First-principles data

At the r²SCAN level, K2TlTaSe4 [I-42m] (-1.2% biaxial strain in the (001) plane) shows a computed E_gap of 2.40 eV.
According to LDA, LiCd₂GaS₄ [I4̄2m] has a cell volume per atom of 21.5 Å^3/atom.
At the HSEsol level, BaMgAuAg [R3m] shows a computed E_gap of 0.00 eV.
According to r²SCAN, Na₂Fe₂OTe₂ [I4/mmm] has a formation enthalpy of -0.83 eV atom⁻¹.
At the vdW-DF3-opt1 level, LiSbAs₂ [I4̄2d] shows a computed lowest direct band-gap energy E_dir of 0.600 eV.
According to r²SCAN, Ba₂V₂Se₂OF₂ [I4/mmm] (+1.5% uniaxial strain parallel to [100]) (remark: not the ground state) has a lowest q = 0 optical phonon frequency ν_opt (minus sign if imaginary) of 71.72 cm⁻¹.
At the GGA-PBEsol level, La₂TiNbGe₂ [P4̄m2] (biaxially strained by +2% in the (001) plane) shows a DOS near E_F (about ±0.2 eV) of 1.042 states/eV per atom, a strain energy of 5.597 meV/atom and an average in-plane stress (tensile positive) of 1.967 GPa.
At the LDA level, HfSe2 [R-3m] (on the lattice of TiSe2) shows a DOS near E_F (about ±0.2 eV) of 0.184 states/eV per atom and a mean Fermi velocity ⟨v_F⟩ of 5.073 10⁵ m/s.
According to LDA+U, Pb₂Hg₂ZnS₅ [I4̄m2] has a computed lowest direct band-gap energy E_dir of 0.907 eV.
At the GGA-PBEsol level, Ru₂CoNi₂ [C2/m] shows a cell volume per atom of 11.9 Å^3/atom.
According to GGA-PBEsol, Ti5Zn [P4/mmm] has an intrinsic resistivity at 300 K of 76.6 uOhm cm.
At the HSE06 level, ordered Mg₀.₂Zn₀.₈O [I4̄m2] shows an elastic constant C13 of 125.4 GPa, an elastic constant C33 of 167.8 GPa, an elastic constant C44 of 75.82 GPa, a Poisson's ratio (Voigt–Reuss–Hill average) of 0.350, a polycrystalline longitudinal sound velocity of 6.307 km/s and a polycrystalline transverse sound velocity of 3.028 km/s.